According to HSE06 hybrid DFT, a N-for-O substitution (NO) in theta-Al2O3 (charge +2, spin 1/2, on the O site with 3 Al at a mean 1.83 Å, about C1 symmetry) has a summed spin population Σρ(Al) of 0.01 electrons, a summed spin population Σρ(N) of 0.71 electrons and a summed spin population Σρ(O) of 0.28 electrons.